DFT results

Task: estimate the PET-MAD-S 1.6 (machine-learned potential) result for orthorhombic Al<sub>3</sub>InSbTe<sub>3</sub> [Immm].
Answer: transverse speed of sound in a polycrystal 2.569 km/s and elastic Debye temperature 288.3 K